{"compound": "gaseous FeI(CO)2", "system": "name: dicarbonyliodoiron", "method": "B2GP-PLYP-D3(BJ)//ωB97X-D3(BJ)", "remark": "not checked against measurements; probably a little low, as the bonds to iodine come out too short", "vertical electron affinity [eV]": 1.32, "anion vertical detachment energy [eV]": 2.47}
{"compound": "gaseous Co(CO)2(NO)(OH2)", "system": "name: aquadicarbonyl(nitrosyl)cobalt", "method": "ωB97M-V//ωB97X-D3(BJ)", "remark": "not checked against measurements; spin-contaminated; not a one-electron transition, so may not be a spectrum's first strong band", "vertical electron affinity [eV]": 0.17}
{"compound": "gaseous OsI2", "system": "name: osmium diiodide", "method": "PBE0-D3(BJ)//ωB97X-D3(BJ)", "remark": "not checked against measurements; probably a little low, as the bonds to iodine come out too short", "vertical electron affinity [eV]": 2.76, "anion vertical detachment energy [eV]": 2.83}
{"compound": "gaseous AuCl", "system": "name: gold monochloride", "method": "PBE0-D3(BJ)//ωB97X-D3(BJ)", "remark": "not checked against measurements", "vertical electron affinity [eV]": 2.01, "adiabatic electron affinity [eV]": 2.11, "anion vertical detachment energy [eV]": 2.35}
{"compound": "gaseous CrO2I2", "system": "name: diiododioxochromium", "method": "ωB97M-V//ωB97X-D3(BJ)", "remark": "not checked against measurements; unsure, as CCSD(T) disagrees; the double hybrid and the other functionals disagree; probably a little low, as the bonds to iodine come out too short", "vertical electron affinity [eV]": 3.88, "anion vertical detachment energy [eV]": 4.55}
{"compound": "gaseous GeFI2", "system": "name: fluorodiiodogermyl radical", "method": "CCSD(T)//ωB97X-D3(BJ)", "remark": "not checked against measurements; probably a little low, as the bonds to iodine come out too short", "vertical electron affinity [eV]": 2.99, "anion vertical detachment energy [eV]": 4.08}
{"compound": "gaseous HfI(NMe2)", "system": "name: (dimethylamido)iodohafnium", "method": "CCSD(T)//ωB97X-D3(BJ)", "remark": "not checked against measurements; probably a little low, as the bonds to iodine come out too short", "vertical electron affinity [eV]": 0.52}
{"compound": "gaseous PdI2", "system": "name: palladium diiodide", "method": "PBE0-D3(BJ)//ωB97X-D3(BJ)", "remark": "not checked against measurements; probably a little low, as the bonds to iodine come out too short", "vertical electron affinity [eV]": 2.48, "anion vertical detachment energy [eV]": 3.95}
{"compound": "gaseous TaI", "system": "name: tantalum monoiodide", "method": "B2GP-PLYP-D3(BJ)//ωB97X-D3(BJ)", "remark": "not checked against measurements; includes a large, rough spin-orbit shift; a ground state's spin is unsure; not a one-electron transition, so may not be a spectrum's first strong band; probably a little low, as the bonds to iodine come out too short", "vertical electron affinity [eV]": 1.68}
{"compound": "gaseous CrI", "system": "name: chromium monoiodide", "method": "B2GP-PLYP-D3(BJ)//ωB97X-D3(BJ)", "remark": "not checked against measurements; probably a little low, as the bonds to iodine come out too short", "vertical electron affinity [eV]": 1.14}
{"compound": "gaseous IrI4", "system": "name: iridium tetraiodide", "method": "B2GP-PLYP-D3(BJ)//ωB97X-D3(BJ)", "remark": "not checked against measurements; probably a little low, as the bonds to iodine come out too short", "vertical electron affinity [eV]": 3.17}
{"compound": "gaseous PtF", "system": "name: platinum monofluoride", "method": "ωB97M-V//ωB97X-D3(BJ)", "remark": "not checked against measurements; unsure, as CCSD(T) disagrees", "vertical electron affinity [eV]": 2.05, "adiabatic electron affinity [eV]": 2.05}